rhombohedral Ca4SeTe3 (No. 160)
functional: DFT-PBEsol
bulk modulus: 28 GPa

rhombohedral NiHgF6 (No. 148)
functional: PET-OMat-S (machine-learned potential)
elastic constant C44: 16.22 GPa
Poisson's ratio (Hill average): 0.379
longitudinal speed of sound in a polycrystal: 2.473 km/s
transverse speed of sound in a polycrystal: 1.092 km/s
elastic Debye temperature: 153.7 K

tetragonal FeCo2AlC (No. 123), +2% equibiaxial strain in (100)
functional: hybrid DFT (HSE06)
density of states within about 0.2 eV of the Fermi level: 0.078 states/eV per atom
spin polarisation near the Fermi level: 54.08 %
largest spin moment on one atom: 2.657 μB

orthorhombic Y2Mn2CoRuGe4 (No. 21)
functional: MACE-MPA-0 (machine-learned potential)
shear modulus (Hill average): 54.23 GPa
Young's modulus (Hill average): 140.2 GPa
Poisson's ratio (Hill average): 0.293
longitudinal speed of sound in a polycrystal: 5.080 km/s
transverse speed of sound in a polycrystal: 2.750 km/s
elastic Debye temperature: 354.7 K

tetragonal CaNiBN (No. 129)
functional: hybrid DFT (HSE06)
remark: doubtful: it includes the strain energy of another functional's geometry
formation energy: -0.87 eV per atom

tetragonal ZrTaTi2Ge2 (No. 99)
functional: hybrid DFT (HSE06)
lowest optical phonon at the zone centre (negative if imaginary): 106.7 cm⁻¹

tetragonal HfRh4Zn2Si (No. 123)
functional: DFT-PBEsol
resistivity at 300 K: 15.7 μΩ cm

chalcopyrite ZnGeP2, -0.5% equibiaxial strain in (110)
functional: DFT-PBEsol
energy relative to the unstrained cell: 0.558 meV/atom
mean in-plane stress, positive in tension: -0.913 GPa

monoclinic Na2BiInSe4 (No. 10)
functional: DFT (r2SCAN)
remark: without LO-TO splitting
highest zone-center phonon frequency: 187 cm⁻¹

cubic ZrCo3B (No. 221)
functional: HSE12s
Poisson's ratio (Hill average): 0.308
longitudinal speed of sound in a polycrystal: 6.813 km/s
transverse speed of sound in a polycrystal: 3.591 km/s
elastic Debye temperature: 538.4 K

tetragonal Hg2SnSiP4 (No. 82)
functional: PET-OMat-S (machine-learned potential)
lowest optical phonon at the zone centre (negative if imaginary): 36.71 cm⁻¹
mean lattice thermal conductivity at 300 K: 1.766 W/(m K)
lattice thermal conductivity across the c axis at 300 K: 1.833 W/(m K)
lattice thermal conductivity along the c axis at 300 K: 1.633 W/(m K)
mean lattice thermal conductivity at 300 K with a single isotope of each element: 1.784 W/(m K)

triclinic MgSb2F12 (No. 2)
functional: r2SCAN+D3(BJ)
remark: doubtful: two programs disagree under rVV10
lattice constant c: 8.595 Å

trigonal In6As5N (No. 157), +0.5% equibiaxial strain in (10-10)
functional: r2SCAN+D4
energy relative to the unstrained cell: 0.429 meV/atom
mean in-plane stress, positive in tension: 0.579 GPa

monoclinic Sr2Zn2In2Al3Ga (No. 5), at the lattice parameters of Sr2Zn2In2Cd3Ga
functional: DFT (r2SCAN)
density of states within about 0.2 eV of the Fermi level: 0.316 states/eV per atom

monoclinic Pb4Cd2Se3S3 (No. 5)
functional: hybrid DFT (HSE06)
remark: doubtful: it includes the strain energy of another functional's geometry
energy of mixing from Pb2CdS3 and Pb2CdSe3 in the Immm structure: 6.006 meV/atom

CdHg2Zn2Se5 (I-4m2)
functional: DFT (r2SCAN)
mean electron effective mass: 0.05 electron masses